crystal & case & functional & remark & result \\
\hline
V_O with NH added, near the amorphous Al2O3/amorphous InGaZnO4 interface & 5.1 Å into the amorphous Al2O3 from interface 1 & HSE & one site in one model; a metastable level; the glass itself may hold the carrier; the passivant doesn't stay bonded at the defect; this method missed its lab check & defect level (+2/+1) above EV of a-InGaZnO4 1.66 eV; defect level (+1/0) above EV of a-InGaZnO4 0.56 eV \\
H-decorated O vacancy near the interface of amorphous HfO2 on amorphous InGaZnO4 & 1.0 Å into the amorphous InGaZnO4 from interface 1 & HISS & one site in one model; a metastable level in HSE06; the glass itself may hold the carrier; the passivant doesn't stay bonded at the defect; includes a wider rearrangement of the stack; its depth differs with its charge; the same calculation in HSE06 missed its lab check & defect level (+2/+1) above EV of a-InGaZnO4 2.71 eV \\
near-interfacial V_O defect with one N atom added, a-SiO2 on a-InGaZnO4, model #2 & 0.4 Å into the amorphous SiO2 from interface 1 & TASK & one site in one model; one charge is only metastable; the same calculation in HSE06 missed its lab check & defect level (+1/0) above EV of a-InGaZnO4 -0.07 eV \\